First-principles data

NH$_2$N* → NH$_2$* + N* on TiN(100) (N/Ti-terminated) by optB88-vdW//rev-vdW-DF2 (remark: not checked against measurements) -> reaction energy E$_{rxn}$, non-interacting separate adsorbates -0.34 eV
gold (Au) [Fm-3m, No. 225], stretched along [111], otherwise unconstrained by PBEsol -> σ$_{true}$ at 1% tensile strain 0.93 GPa, σ$_{true}$ at 2.5% tensile strain 2.39 GPa, σ$_{true}$ at 5% tensile strain 4.77 GPa
clean (111) facet of Pt, reaction BuSH → SBu* + H* (by S-H scission; BuSH = butanethiol), surface cell area 1.07 nm² by RPBE//r²SCAN+rVV10 (remark: not checked against measurements; its electronic state is in doubt) -> adsorbed-product state energy with respect to the isolated reactants -0.80 eV
low-cristobalite SiO$_2$(101) carrying 4.9 single silanol (≡Si–OH) sites per nm², etch step (*O)3Si(CH3) + HCl(g) → (*O)2SiCl(CH3) + *OH (HCl breaking the Si-O back bond), cell area 1.63 nm² by HSE06-D3(BJ)//r²SCAN+rVV10 with a ωB97M-V cluster correction (remark: not checked against measurements) -> E$_{ads}$ of the reactant (negative if bound) -0.45 eV, reaction energy from separated reactants to product 0.19 eV
amorphous Al$_2$O$_3$ surface bearing 7.2 OH groups per nm², reaction C3H9OSi* + H* → C3H10OSi at a full inhibitor layer of (diethylamino)trimethylsilane (bound by SiMe3(NEt2) + H* → SiC3H9* + C4H11N; 2.7 per nm²), surface cell area 1.11 nm² by transition-state theory on ωB97M-V//r²SCAN+rVV10 (remark: r2SCAN+rVV10 missed its lab check on layers' densities and losses; one patch of a glass that a learned potential made; the slab has a lower form) -> activation energy of the forward reaction from the local Arrhenius slope at 250 °C 0.45 eV, log10 k$_{fwd}$ (k$_{fwd}$ in s⁻¹) at 250 °C 8.7, log10 of the reverse rate constant in s⁻¹ at 250 °C 11.4, Arrhenius-form activation energy for release of the gaseous product from the surface at 250 °C 1.08 eV, log10 of the desorption rate constant of the gaseous product in s⁻¹ at 250 °C 8.3
amorphous InGaZnO$_4$, O atom (neighbours Ga at 1.87 Å (which has 3 O), In at 2.10 Å (5 O), Zn at 2.10 Å (5 O), Ga at 2.11 Å (5 O); 3.08 Å from the defect) at an O vacancy (charge +1; the missing O was bonded to 2 Ga and 1 Zn; nearest metals Ga at 1.7 Å, Zn at 1.9 Å, In at 2.8 Å, Ga at 2.8 Å and In at 3.4 Å) by HSE06 on r²SCAN geometries (remark: not checked against measurements; a learned potential made the glass; this form is never the stable one in HSE06) -> ¹⁷O isotropic hyperfine coupling constant -37.4 MHz, smallest-magnitude principal component of the oxygen-17 hyperfine interaction -25.6 MHz, principal ¹⁷O hyperfine coupling constant of intermediate magnitude -25.8 MHz, ¹⁷O hyperfine tensor eigenvalue of greatest magnitude -60.7 MHz
Mo(110) slab with a p(2×1) array of O adatoms in threefold-coordinated hollows (½ monolayer), C atom (in CH3; bonded to 3 H, and to 3 Mo of the surface) of reacted AlMe2(OiPr) (split into C4H10AlO (on Mo and O) and CH3 (on Mo)), areal coverage of 0.89 per square nanometer by r²SCAN on r²SCAN+rVV10 geometries (remark: other products may be lower) -> Bader effective charge of carbon in the ground state -0.53 e, Bader charge on C in the core-hole state, including the charge of the hole -1.24 e, extra electrons in the adsorbate's Bader volumes with the core hole relative to the ground state (overestimate of charge transfer) 0.57
m-hafnium dioxide, W$_{Hf}$–H$_{i}$ center, most stable geometry for each charge state by HSE06 (remark: not checked against measurements) -> relaxation volume for q = +1, E$_F$ at the VBM -1.5 Å^3, defect relaxation volume in charge state +1 at E$_F$ = E$_{CBM}$ -1.4 Å^3
clean Mo(110) vs. amorphous TiO$_2$ with 4.1 OH/nm², initial uptake of MoF6 with no inhibitor, precursor pressure of 10 Pa by transition-state theory on r²SCAN+rVV10 (no better than guessing on published processes) (remark: this method missed its lab check on sticking probabilities; first steps on ideal surfaces, not a film's selectivity; one patch of a glass that a learned potential made; this approach missed its lab check on selectivity; uptake on Mo(110) may be too high; uptake on TiO2 may be too high) -> decadic logarithm of the uptake rate ratio r(Mo(110))/r(TiO$_2$) at 250 °C 1.1, decadic logarithm of the uptake rate ratio r(Mo(110))/r(TiO$_2$) at 400 °C 1.6, decadic logarithm of the uptake rate ratio r(Mo(110))/r(TiO$_2$) at 550 °C 1.9
cyclo[CH(SiI)CHCHCHCH] adsorbed on Si-terminated TaSi2(10-12) by optB88-vdW//rev-vdW-DF2 (remark: the same calculation in rev-vdW-DF2 missed its lab check) -> energy of formation from HI(g), SiH$_4$(g), CH$_4$(g) and H$_2$(g) 3.67 eV
LaScO$_3$ in its perovskite form, (001) film, -2% epitaxial strain, P21/m structure, pseudocubic cell with a ≤ b by LDA (remark: the same calculation in r2SCAN+rVV10 missed its lab check; r2SCAN+rVV10 missed a lab check of how strain shifts anatase's soft mode) -> soft-mode frequency (E ∥ a) 174 cm⁻¹, frequency of the soft mode polarized along b 148 cm⁻¹, soft-mode frequency along the c axis 174 cm⁻¹, fraction of the a-axis ionic permittivity due to the soft mode 0.20, soft-mode share of the b-axis lattice permittivity 0.51, ratio of the soft-mode dielectric strength to the ionic permittivity along c 0.33
gaseous NbF5(CO), name: carbonylpentafluoroniobium by B2GP-PLYP-D3(BJ)//ωB97X-D3(BJ) (remark: not checked against measurements) -> ionization energy (adiabatic, cation rearranged) 11.84 eV, EA (vertical) 0.81 eV, adiabatic electron affinity EA_ad 1.98 eV, vertical detachment energy of the anion 2.77 eV
Cu + Ba system (two neutral atoms in free space), most stable electronic state found, E = 0 for the dissociated atoms by scalar-relativistic r²SCAN (remark: not checked against measurements) -> pair interaction energy at an interatomic distance of 2.2 Å -0.921 eV, pair interaction energy at an interatomic distance of 2.4 Å -1.662 eV
polar Pca2₁ ZrO$_2$ containing Mg on 6.25% of cation sites together with compensating O-site vacancies on 3.12% of O sites, 0 GPa, Zr$_{30}$Mg$_2$O$_{62}$ quasirandom supercell, single configuration, single domain, 1-axis on the long axis, 3-axis on the polarization vector as defined from cubic fluorite by HSE06 (remark: not checked against measurements) -> stiffness matrix element C44 69 GPa, stiffness matrix element C55 63 GPa, stiffness matrix element C66 89 GPa
gas-phase DEA reaction ZrCl$_3$(NCO) + e⁻ → ZrCl$_2$(NCO) + Cl⁻ by B2GP-PLYP-D3(BJ)//ωB97X-D3(BJ) (remark: not checked against measurements) -> thermochemical threshold E$_{th}$(0 K) 1.48 eV
4H-carborundum [P6$_3$mc, No. 186], V$_{C}$–V$_{C}$ center, most stable geometry for each charge state by HSE06 (remark: not checked against measurements) -> relaxation volume for q = +2, E$_F$ at the VBM -2.1 Å^3, defect relaxation volume in charge state +2 at E$_F$ = E$_{CBM}$ -1.4 Å^3, strain derivative of the defect formation energy, dE_f/dε, for biaxial tension in the (001) plane, q = +2, E$_F$ at the VBM 239 meV/%, strain derivative of the defect formation energy for uniaxial stress along [100] (tensile strain positive), charge state +2, E$_F$ at the VBM, minimum over defect orientations 40 meV/%, strain coefficient of the formation energy (tension positive) for uniaxial loading along [100] with free lateral relaxation, most positive over orientations, charge +2, Fermi level at E$_V$ 121 meV/%
gaseous RhHCl, name: chlorohydridorhodium by binary-encounter-Bethe (BEB) theory on Hartree-Fock orbitals with an ωB97M-V threshold (remark: not checked against measurements; Hartree-Fock's electronic state may differ from DFT's) -> rate coefficient for ionization by electron impact (Maxwell–Boltzmann distribution, k_BT_e = 2 eV) 3e-16 m³/s, rate coefficient for ionization by electron impact (Maxwell–Boltzmann distribution, k_BT_e = 3 eV) 2.4e-15 m³/s, rate coefficient for ionization by electron impact (Maxwell–Boltzmann distribution, k_BT_e = 5 eV) 1.5e-14 m³/s, rate coefficient for ionization by electron impact (Maxwell–Boltzmann distribution, k_BT_e = 10 eV) 7e-14 m³/s
hydroxylated monoclinic ZrO2(-111), with 4.5 bridging OH per nm², reaction O-H* + RuO4 → O-RuO3(OH)*, 1.33 nm² cell by r²SCAN+rVV10 (remark: this method missed its lab check on barriers; includes a rearrangement of the surface) -> E$_a$ from the adsorbed state 1.02 eV
the gas-phase reaction Ge(iPr)4 → GeH(iPr)3 + propene by transition-state theory on ωB97M-V//PBE0-D3(BJ) (remark: not checked against measurements) -> log10[k∞(200 °C)/s⁻¹] -28.2, log10[k∞(300 °C)/s⁻¹] -20.7, log10[k∞(400 °C)/s⁻¹] -15.5
Cu + Mo system (two neutral atoms in free space), lowest electronic state found, interaction energy divided by the bare nuclear Coulomb repulsion by scalar-relativistic r²SCAN (remark: not checked against measurements) -> screening function of the repulsive pair potential at 1.3 Å 0.00217, screening function of the repulsive pair potential at 1.4 Å 0.00146, screening function of the repulsive pair potential at 1.5 Å 0.000955, screening function of the repulsive pair potential at 1.6 Å 0.000597, screening function of the repulsive pair potential at 1.8 Å 0.000160, screening function of the repulsive pair potential at 2 Å -6.47e-05
amorphous indium zinc oxide with an atomic In:Zn ratio of 1:3, In atom (bonded to 4 O and 1 H; to 5 O without the defect; 2.09 Å from the defect) at interstitial H (charge -1; as H on metal; nearest metals In at 2.0 Å, In at 2.1 Å, Zn at 2.4 Å, Zn at 2.6 Å and Zn at 2.7 Å) by HSE06 on r²SCAN geometries (remark: such values missed their lab check, which had only other elements; a learned potential made the glass; usually not the lowest form at this charge; the sign means little, as η is near 1) -> C_Q(¹¹⁵In) -257 MHz
gas-phase dissociation Ir(hfac)(cod) → Ir(hfac) + cod, cod: 1,5-cyclooctadiene, hfac: hexafluoroacetylacetonato by B2GP-PLYP-D3(BJ)//ωB97X-D3(BJ) (remark: not checked against measurements) -> bond dissociation energy D_0 5.51 eV
the reaction SiFN(CH3)2* → N(CH3)2* + SiF* on Si-terminated MnP-type RhSi(011) (axes b < a < c) by RPBE//rev-vdW-DF2 -> E$_a$ from the adsorbed reactant 0.46 eV
amorphous 2:3:1 indium-gallium-zinc oxide, metal atom (of those within 4 Å) whose 1s level changes most at an O vacancy (charge +2) by r²SCAN ΔSCF (remark: not checked against measurements; a learned potential made the glass; some sites include a lasting rearrangement of the glass) -> intersite spread in the chemical shift of the Ga 2p photoelectron binding energy (1σ, restricted to the 6 sites where that atom is Ga) 0.38 eV